Calculated properties

interstitial oxygen near the interface between amorphous ZrO2 and the underlying amorphous Al2O3, d = 2.7 Å from interface 1 (a-Al2O3 side), Al_1O_1 neighbour shell at q = +2, Al_2Zr_1 at q = -2; TASK (remark: one site in one model; shallow levels aren't counted; its depth differs with its charge); lowest-formation-energy charge state with the Fermi level at the valence band edge of amorphous ZrO2: 2 e; stable charge state with the Fermi level at the conduction band minimum of a-ZrO2: -2 e